DFT results

When interstitial Fe in Pt2Si (I4/mmm) is calculated with DFT-LDA, the binding energy of one added Fe atom is -1.67 eV, the volume that one added Fe atom takes up is 5.4 Å³ and the change of the cell's net moment with one Fe atom added is 1.58 μB.
We ran r2SCAN meta-GGA on the iron interstitial in Ca2Pd9As3 (C2/c, #15) (remark: with the framework broken) and found that its binding energy of one added Fe atom is -1.06 eV.
When the iron interstitial in ordered Cd0.875Zn0.125Te (F-43m, #216) is calculated with r²SCAN+rVV10 (remark: with one Cd atom pushed out of its site, may include the filling of a band, with the framework broken), the binding energy of one added Fe atom is -2.80 eV.
When the iron interstitial in HfTaN (P4/nmm, #129) is calculated with r2SCAN meta-GGA (remark: with the framework broken), the binding energy of one added Fe atom is -5.30 eV.
When the iron interstitial in MgB9N (R-3m, #166) is calculated with r2SCAN meta-GGA, the binding energy of one added Fe atom is -4.16 eV, the volume that one added Fe atom takes up is 8.6 Å³ and the change of the cell's net moment with one Fe atom added is 2 μB.
When the iron interstitial in ordered InAs0.875P0.125 (F-43m, #216) is calculated with r²SCAN+rVV10, the binding energy of one added Fe atom is -2.85 eV, the volume that one added Fe atom takes up is 20.3 Å³ and the change of the cell's net moment with one Fe atom added is 2.14 μB.
When the iron interstitial in Sr3W2O9 (C2/c, #15) is calculated with r2SCAN meta-GGA, the binding energy of one added Fe atom is -3.27 eV, the volume that one added Fe atom takes up is 18.3 Å³ and the change of the cell's net moment with one Fe atom added is 2 μB.
We ran DFT (PBEsol) on interstitial Fe in ZrNi2Si2 (I4/mmm) and found that its binding energy of one added Fe atom is -2.35 eV, its volume that one added Fe atom takes up is 14.5 Å³ and its change of the cell's net moment with one Fe atom added is 0.00 μB.
When the iron interstitial in ordered Hg0.75Zn0.25Se (I-42m, #121) is calculated with r²SCAN+rVV10, the binding energy of one added Fe atom is -1.86 eV, the volume that one added Fe atom takes up is 18.6 Å³ and the change of the cell's net moment with one Fe atom added is 2.85 μB.